DFT results

compound	system	method	remark	result
polar orthorhombic (Pca21) HfO2 with Er on 18.8% of the cation sites and compensating vacancies on 4.69% of the O sites	stress-free, one quasi-random Hf26Er6O61 cell	r2SCAN+rVV10	the polar phase is strongly distorted	average Born effective charge of Er 3.92 e; average Born effective charge of Hf 5.12 e; average Born effective charge of O -2.57 e
monoclinic Hf₀.₅Zr₀.₅O₂, space group P21/c, doped with erbium (6.25% of cation sites) and containing 1.56% compensating oxygen vacancies	+2% biaxial strain relative to the polar phase's (111) plane, lowest-energy orientation for this phase, one Hf₁₅Zr₁₅Er₂O₆₃ SQS cell	r2SCAN+rVV10	-	average Born effective charge of Er 3.88 e; average Born effective charge of Hf 5.16 e; average Born effective charge of Zr 5.24 e; average Born effective charge of O -2.60 e
ZrO₂ in the tetragonal P42/nmc structure with Er replacing 6.25% of the cations, charge-balanced by vacancies on 1.56% of the O sites	+2% biaxial strain relative to the polar phase's (001) plane, lowest-energy orientation for this phase, one Zr₃₀Er₂O₆₃ SQS cell	r2SCAN+rVV10	the tetragonal cell is distorted, and is tetragonal only on average	average Born effective charge of Er 3.96 e; average Born effective charge of Zr 5.30 e; average Born effective charge of O -2.65 e